Calculated properties

Crystal, Space group, System, Theory, Remark, Result
In2AlGaS6, R3, -, PET-OMat-S+D3(BJ) (machine-learned potential), -, formation energy -0.76 eV per atom
Si2CGe, P63mc, "neutral Si vacancy (4-fold site), 32-atom cell, from the pure elements", PET-OMAD-S (machine-learned potential), -, formation energy 0.02 eV
ZrTi2N3, Immm, "(001) surface, 9.3 Å film", DFT-r2SCAN, -, surface energy 3.00 J/m²
α-titanium nitride iodide, -, "two-dimensional structure, 1 layer", DFT (LDA), doubtful: it includes the strain energy of another functional's geometry, formation energy -1.52 eV per atom